Computed values

PBE predicts that trigonal PbSi3C2Ge2 (P3m1, trigonal) (at 12 GPa) has a volume of 15.0 Å³/atom.

PBEsol gives Cr2MnP3 (P-3m1) (remark: doubtful) a density of states within about 0.4 eV of the Fermi level of 0.676 states/eV per atom.

HSE06 gives monoclinic GeSi2 (C2/m, monoclinic) (-1.5% biaxial strain in the (001) plane) a calculated band gap of 0.99 eV.

PBEsol gives monoclinic Hf2Zr5N7 (C2/m, monoclinic) (+2.4% biaxial strain in the (010) plane) a density of states within about 0.4 eV of the Fermi level of 0.317 states/eV per atom, an energy relative to the unstrained cell of 20.20 meV/atom and a mean in-plane stress, positive in tension of 11.44 GPa.

EAM (force field) predicts that orthorhombic Ta2WMo2 (Fmmm, orthorhombic) (+1.6% uniaxial strain along [001]) has an energy relative to the unstrained cell of 3.630 meV/atom and a uniaxial stress, positive in tension of 4.437 GPa.

HSE06@PBE gives cubic Al3BN4 (P-43m, cubic) (+3.6% biaxial strain in the (001) plane, other dimensions held) a calculated smallest direct gap of 4.385 eV.

SevenNet-l3i5 (machine-learned potential) gives trigonal ordered CdSe0.5Te0.5 (P3m1, trigonal) (+0.75% biaxial strain in the (0001) plane) (remark: without LO-TO splitting) a highest zone-center phonon frequency of 162 cm-1.

PBEsol gives tetragonal ordered Hf0.5Zr0.5O2 (P-4m2, tetragonal) a volume of 11.0 Å³/atom.

r²SCAN predicts that tetragonal Zr2Fe (I4/mcm, tetragonal) (+1.12% shear strain between [001] and [110]) has a mean distance to the nearest neighbour of 2.688 Å, a shortest distance from Fe to its first shell of neighbours of 2.684 Å and a longest distance from Fe to its first shell of neighbours of 2.875 Å.

PBEsol predicts that a sheet of WMoSeS2Te (+0.8% uniaxial strain along a shortest lattice vector) has a transverse strain in the plane of -0.154 %.

PBE0@PBE gives monoclinic CdAl4O7 (C2/c, monoclinic) (+2.4% uniaxial strain along [100]) a calculated band gap of 5.61 eV.

HSE06@PBE predicts that Ca2NH (P-3m1) (+4.5% shear strain between [11-20] and [1-100]) has a calculated band gap of 2.62 eV.